r2SCAN+rVV10 gives a surface Zn atom (bonded to 3 O, and to Cl of the adsorbate; 1.3 Å below the adsorbate-free surface's top heavy atom; one of 2 alike) beside the adsorbed product of the step O-H* + HfCl4 → O-HfCl3* + HCl on hydroxylated w-ZnO(0001) with a bridging OH coverage of 5.6 nm⁻² (0.92 nm⁻² coverage) (remark: the slab has an unscreened polarization field; the product may have lower forms) a zinc–oxygen bond length of 1.95 Å and a Zn–Cl bond length to the adsorbate of 2.36 Å.